With HSE, we obtain for germanium incorporated on the barium sublattice (Ge_{Ba}) in tetragonal barium metatitanate (P4mm) (remark: the perfect host is probably unstable at 0 K; a charge may not be stable) a zero-phonon energy for hole capture at a centre of charge +1 of 1.81 eV, a lattice reorganization energy λ (h⁺ capture, initial q = +1) of 1.34 eV, a mean phonon energy ħω for hole capture at q = +1 of 49 meV, a S (Huang–Rhys, lower bound) for h⁺ capture at q = +1 of 27.2 and a classical barrier ΔE_b for non-radiative hole capture in the +1 charge state of 0.04 eV.
Calculations on arsenic incorporated on the zinc sublattice (As_{Zn}) in zinc telluride (ZnTe) with DD-RSH-CAM yield a zero-phonon energy for hole capture at a centre of charge 0 of 1.42 eV, a lattice reorganization energy λ (h⁺ capture, initial q = 0) of 0.72 eV, a mean phonon energy ħω for hole capture at q = 0 of 10 meV, a S (Huang–Rhys, lower bound) for h⁺ capture at q = 0 of 73.4, a classical barrier ΔE_b for non-radiative hole capture in the 0 charge state of 0.17 eV and an emission peak energy for radiative hole capture in charge state 0 of 0.70 eV.